{"compound": "BaGe2", "space_group": "No. 62", "system": "temperature: 300, doping: 20", "method": "DFT-r2SCAN", "complexity factor with 10²⁰ electrons per cm³ at 300 K": 3.2, "ratio of the best axis's peak power factor with electrons at 300 K to the worst axis's at that doping": 3.4, "complexity factor with 10²⁰ holes per cm³ at 300 K": 1.5, "ratio of the best axis's peak power factor with holes at 300 K to the worst axis's at that doping": 3.3}
{"compound": "Ba2AuBi", "space_group": "No. 225", "system": "temperature: 300, doping: 20", "method": "DFT-r2SCAN", "complexity factor with 10²⁰ electrons per cm³ at 300 K": 10.2, "ratio of the best axis's peak power factor with electrons at 300 K to the worst axis's at that doping": 1.0, "complexity factor with 10²⁰ holes per cm³ at 300 K": 6.8, "ratio of the best axis's peak power factor with holes at 300 K to the worst axis's at that doping": 1.0}
{"compound": "TiSe5", "space_group": "Cmcm", "system": "temperature: 300, doping: 20", "method": "DFT-r2SCAN", "complexity factor with 10²⁰ electrons per cm³ at 300 K": 18.9, "ratio of the best axis's peak power factor with electrons at 300 K to the worst axis's at that doping": 166.9, "complexity factor with 10²⁰ holes per cm³ at 300 K": 3.1, "ratio of the best axis's peak power factor with holes at 300 K to the worst axis's at that doping": 341.9, "two-signed Seebeck coefficient at 300 K [μV/K]": 0.0}